With scalar-relativistic Hartree-Fock, we obtain for a pair of neutral He and Cr atoms in vacuum (lowest-energy electronic solution found, vs. two non-interacting atoms) (remark: not checked against measurements) an interaction energy (2 Å apart) of 0.517 eV, an interaction energy (2.2 Å apart) of 0.353 eV, an interaction energy (2.4 Å apart) of 0.246 eV, an interaction energy (2.6 Å apart) of 0.171 eV and an interaction energy (2.8 Å apart) of 0.118 eV.

With ωB97M-V//ωB97X-D3(BJ), we obtain for gaseous MoEtCl4⁻ (anion of: tetrachloro(ethyl)molybdenum) a ground-state spin multiplicity of 3.